InSbTe2Se, two-dimensional (2D) nanosheet by DFT (r2SCAN) (remark: doubtful) => ionization potential (IP) 4.9 eV
Pb3SnO4 (I4mm), two-dimensional (2D) nanosheet, 1-layer by HSE06@PBE (remark: doubtful) => ionization potential (IP) 5.7 eV
Pt2HfS6 (C2/m), two-dimensional (2D) nanosheet, 2L by DFT (PBE) => ionization potential (IP) 5.9 eV
orthorhombic tridymite (SiO2) (C222_1), (1 1 0) slab, 8.7 Å thick layer by DFT (PBEsol) => ionization potential (IP) 8.3 eV; vs measured: SiO2 (amorphous): ionisation energy = 9.4 eV
ordered W0.5Mo0.5S2, two-dimensional (2D) nanosheet by optB88-vdW => ionization potential (IP) 6.0 eV
SnPtS4 (Imma), (110) surface, 10.2 Å film by DFT (PBEsol) => ionization potential (IP) 5.8 eV
1T-HfSe2, two-dimensional (2D) nanosheet, 1-layer by DFT (r2SCAN) => ionization potential (IP) 5.8 eV
AlGaInAs3(1 0 0) surface (Imm2), 10.3 Å thick layer by DFT-LDA => ionization potential (IP) 5.1 eV
PbCdTe2 (R-3m), (11-20) surface, 4.5 Å film by DFT-LDA => ionization potential (IP) 5.1 eV
Sc4O3Se2S(1 0 0) surface (C2), 13.2 Å thick layer by r2SCAN+D3(BJ) (remark: doubtful: the cells may differ in a second way, such as a distortion that only some of them made, so their differences needn't come from the stated change) => ionization potential (IP) 5.3 eV
SnPbSTe(11-20) surface (R3m), 6.6 Å thick layer by PBE0@PBE => ionization potential (IP) 5.0 eV
scheelite-type ZrSiO4(1 0 1) surface, 12.9 Å thick layer by optB86b-vdW => ionization potential (IP) 6.0 eV